Simulation summary

| compound | symmetry | case | theory | remark | result |
|---|---|---|---|---|---|
| wurtzite AlN | P63mc | Ga on Al's site next to Si on Al's site, in its lowest form at each charge | DD-r2SCAN | not checked against measurements | lowest principal value of the elastic dipole (positive if it expands the crystal) (charge +1, Fermi level at the valence band top) -6.5 eV; middle principal value of the elastic dipole (positive if it expands the crystal) (charge +1, Fermi level at the valence band top) -6.2 eV; highest principal value of the elastic dipole (positive if it expands the crystal) (charge +1, Fermi level at the valence band top) 4.8 eV |
| monoclinic HfO2 | P2_1/c | pair made of a Nb-on-Hf substitution and a Sn-on-Hf substitution, most stable configuration of each charge state | DFT-HSE06 | the supercell may bias an open shell's anisotropy; not checked against measurements | lowest principal value of the elastic dipole (positive if it expands the crystal) (charge 0) -4.1 eV; middle principal value of the elastic dipole (positive if it expands the crystal) (charge 0) -3.0 eV; highest principal value of the elastic dipole (positive if it expands the crystal) (charge 0) -0.1 eV |